Simulation summary

At the DFT (r2SCAN) level, L21 Co2ZrAl shows a solar-weighted absorptance of a planar surface of 51 %, a visible light transmission (VLT) at 10 nm film thickness of 24 %, a LSPR quality factor −ε′/ε″ (λ = 532 nm) of 0.00 and a reflectance (532 nm) of 46 %. At the r2SCAN+D4 level, orthorhombic TiSCl (Pmmn) shows a solar-weighted absorptance of a planar surface of 68 %. At the DFT-PBEsol level, monoclinic Cu2ZrTe3 (C2/m) (wavelength: 633, thickness: 10) shows a solar-weighted absorptance of a planar surface of 58 %, a visible light transmission (VLT) at 10 nm film thickness of 29 %, a width of the hyperbolic energy window of 0.00 eV, an absolute reflectance anisotropy between polarizations at 633 nm of 4 points, a mean absorption cross section per unit volume of a small sphere in water at wavelengths from 400 to 700 nm of 11.9 μm² per μm³ and a mean absorption cross section per unit volume of a small sphere in water at wavelengths from 700 to 1350 nm of 3.24 μm² per μm³. According to r2SCAN+rVV10, tetragonal Ti5Te4 (I4/m) has a solar-weighted absorptance of a planar surface of 54 %, a LSPR quality factor −ε′/ε″ (λ = 800 nm) of 0.00 and a reflectance (800 nm) of 51 %. According to DFT-PBEsol, tetragonal Ga2BiSb (I-42d) (wavelength: 633, thickness: 10) has a solar-weighted absorptance of a planar surface of 52 %, a visible light transmission (VLT) at 10 nm film thickness of 32 %, a width of the hyperbolic energy window of 0.00 eV, an absolute reflectance anisotropy between polarizations at 633 nm of 2 points and a CIELAB a* − b* of 9.0. According to DFT (r2SCAN), LaFeSi (P4/nmm) has a solar-weighted absorptance of a planar surface of 49 %, a visible light transmission (VLT) at 10 nm film thickness of 32 %, a LSPR quality factor −ε′/ε″ (λ = 633 nm) of 0.00 and a reflectance (633 nm) of 45 %. At the r2SCAN+rVV10 level, YCo2Ge2 (I4/mmm) shows a solar-weighted absorptance of a planar surface of 48 %, a visible light transmission (VLT) at 10 nm film thickness of 36 %, a LSPR quality factor −ε′/ε″ (λ = 633 nm) of 0.00, a reflectance (633 nm) of 44 %, an avg. imaginary dielectric constant from band-to-band transitions (800–2500 nm) of 24.4 and a mean absorption cross section per unit volume of a small sphere in water at wavelengths from 700 to 1350 nm of 8.5 μm² per μm³. According to DFT-PBEsol, monoclinic Ag2ZnSnTe3Se (Cm) (wavelength: 633, thickness: 10) has a solar-weighted absorptance of a planar surface of 68 %, a visible light transmission (VLT) at 10 nm film thickness of 51 %, a width of the hyperbolic energy window of 0.00 eV, an absolute reflectance anisotropy between polarizations at 633 nm of 5 points, a mean absorption cross section per unit volume of a small sphere in water at wavelengths from 400 to 700 nm of 8.0 μm² per μm³ and a mean absorption cross section per unit volume of a small sphere in water at wavelengths from 700 to 1350 nm of 4.5 μm² per μm³. At the DFT (r2SCAN) level, cubic Cr3TiN4 (Pm-3m) shows a solar-weighted absorptance of a planar surface of 57 %, a visible light transmission (VLT) at 10 nm film thickness of 39 %, a LSPR quality factor −ε′/ε″ (λ = 633 nm) of 0.00, a reflectance (633 nm) of 36 %, an avg. imaginary dielectric constant from band-to-band transitions (800–2500 nm) of 7.5 and a mean absorption cross section per unit volume of a small sphere in water at wavelengths from 700 to 1350 nm of 12.13 μm² per μm³. According to DFT (r2SCAN), CoPbGe (F-43m) has a solar-weighted absorptance of a planar surface of 39 %, a visible light transmission (VLT) at 200 nm film thickness of 0.00 %, a LSPR quality factor −ε′/ε″ (λ = 555 nm) of 0.09 and a reflectance (555 nm) of 56 %. At the DFT (r2SCAN) level, Fe3Ir5 (Cmmm) shows a solar-weighted absorptance of a planar surface of 28 %, a visible light transmission (VLT) at 10 nm film thickness of 8 %, a LSPR quality factor −ε′/ε″ (λ = 250 nm) of 0.71 and a reflectance (250 nm) of 58 %. At the DFT (r2SCAN) level, A15 Ti3Au shows a solar-weighted absorptance of a planar surface of 36 %, a visible light transmission (VLT) at 10 nm film thickness of 25 %, a LSPR quality factor −ε′/ε″ (λ = 633 nm) of 0.72, a reflectance (633 nm) of 71 %, an avg. imaginary dielectric constant from band-to-band transitions (800–2500 nm) of 53.8 and a mean absorption cross section per unit volume of a small sphere in water at wavelengths from 700 to 1350 nm of 2.8 μm² per μm³. At the DFT (r2SCAN) level, Heusler Ru2MnGa (Fm-3m) shows a solar-weighted absorptance of a planar surface of 40 %, a visible light transmission (VLT) at 200 nm film thickness of 0.00 %, a LSPR quality factor −ε′/ε″ (λ = 555 nm) of 0.00 and a reflectance (555 nm) of 57 %. At the DFT (r2SCAN) level, hexagonal AlTi2V2N3 (P6_3/mmc) shows a solar-weighted absorptance of a planar surface of 41 %, a visible light transmission (VLT) at 10 nm film thickness of 17 %, a LSPR quality factor −ε′/ε″ (λ = 633 nm) of 0.00, a reflectance (633 nm) of 61 %, an avg. imaginary dielectric constant from band-to-band transitions (800–2500 nm) of 34.6 and a mean absorption cross section per unit volume of a small sphere in water at wavelengths from 700 to 1350 nm of 3.28 μm² per μm³. According to r2SCAN+rVV10, tetragonal ErUPt6 (P4/mmm) has a solar-weighted absorptance of a planar surface of 48 %, a visible light transmission (VLT) at 10 nm film thickness of 13 %, a LSPR quality factor −ε′/ε″ (λ = 633 nm) of 0.00, a reflectance (633 nm) of 51 %, an avg. imaginary dielectric constant from band-to-band transitions (800–2500 nm) of 19.0 and a mean absorption cross section per unit volume of a small sphere in water at wavelengths from 700 to 1350 nm of 2.7 μm² per μm³. At the r2SCAN+rVV10 level, trigonal Sb3Te2 (P-3m1) (wavelength: 633, thickness: 10) shows a solar-weighted absorptance of a planar surface of 31 %, a visible light transmission (VLT) at 10 nm film thickness of 9 %, a width of the hyperbolic energy window of 0.00 eV, an absolute reflectance anisotropy between polarizations at 633 nm of 1 points and a CIELAB a* − b* of 3.8. According to DFT (r2SCAN), hexagonal PuVSi3 (P6_3/mmc) has a solar-weighted absorptance of a planar surface of 49 %, a visible light transmission (VLT) at 10 nm film thickness of 22 %, a LSPR quality factor −ε′/ε″ (λ = 633 nm) of 0.00, a reflectance (633 nm) of 47 %, an avg. imaginary dielectric constant from band-to-band transitions (800–2500 nm) of 30.7 and a mean absorption cross section per unit volume of a small sphere in water at wavelengths from 700 to 1350 nm of 4.1 μm² per μm³. At the DFT (r2SCAN) level, hexagonal Ti2Mn3Ge (P6_3/mmc) shows a solar-weighted absorptance of a planar surface of 42 %, a visible light transmission (VLT) at 10 nm film thickness of 21 %, a LSPR quality factor −ε′/ε″ (λ = 633 nm) of 0.01, a reflectance (633 nm) of 57 %, an avg. imaginary dielectric constant from band-to-band transitions (800–2500 nm) of 43.0 and a mean absorption cross section per unit volume of a small sphere in water at wavelengths from 700 to 1350 nm of 4.0 μm² per μm³.